Simulation summary

PBEsol predicts that CoIn2 in #140 has a VRH shear modulus G of 46.27 GPa, a modulus of elasticity (Hill average) of 107.8 GPa, a C11 of 135.6 GPa, a C12 of 64.10 GPa, a C13 of 11.92 GPa and a C33 of 76.83 GPa.
LDA predicts that Cd2HgZnTe4 in P-4m2 has a VRH shear modulus G of 16.80 GPa, a modulus of elasticity (Hill average) of 45.25 GPa, a C11 of 75.96 GPa, a C12 of 29.16 GPa and a C13 of 42.44 GPa.
PBEsol predicts that Ba2AgO4 in I4/mmm has a VRH shear modulus G of 47.59 GPa, a modulus of elasticity (Hill average) of 123.9 GPa, a C11 of 181.6 GPa, a C12 of 66.33 GPa, a C13 of 59.80 GPa and a C33 of 200.6 GPa.
PET-MAD-S 1.6+D3(BJ) (machine-learned potential) gives Cu2CdSiSe2Te2 in #42 a VRH shear modulus G of 21.93 GPa, a modulus of elasticity (Hill average) of 58.53 GPa, a ν (Hill average) of 0.334, a longitudinal sound speed in the polycrystalline material of 3.923 km s⁻¹, a shear sound speed (polycrystalline) of 1.957 km s⁻¹ and an elastic-constant Debye temperature TD of 224.6 K.
MACE-MPA-0 (machine-learned potential) gives YAgAu2 in #139 a VRH shear modulus G of 12.19 GPa, a modulus of elasticity (Hill average) of 34.88 GPa, a C11 of 116.0 GPa, a C12 of 53.39 GPa, a C13 of 82.93 GPa and a C33 of 86.79 GPa.
MACE-MPA-0 (machine-learned potential) gives MgP4O8 in P-1 a VRH shear modulus G of 17.85 GPa, a modulus of elasticity (Hill average) of 43.65 GPa, a ν (Hill average) of 0.223, a longitudinal sound speed in the polycrystalline material of 4.559 km s⁻¹, a shear sound speed (polycrystalline) of 2.724 km s⁻¹ and an elastic-constant Debye temperature TD of 366.7 K.
PET-OMAD-S (machine-learned potential) predicts that CdHgS2 in #122 has a VRH shear modulus G of 15.63 GPa, a modulus of elasticity (Hill average) of 43.11 GPa, a C11 of 70.04 GPa, a C12 of 53.89 GPa, a C13 of 53.83 GPa and a C33 of 70.75 GPa.
PET-OMat-S (machine-learned potential) gives PdMn8 in I4/mmm a VRH shear modulus G of 72.26 GPa, a modulus of elasticity (Hill average) of 146.7 GPa, a C11 of 151.8 GPa, a C12 of -47.01 GPa, a C13 of 29.31 GPa and a C33 of 144.1 GPa.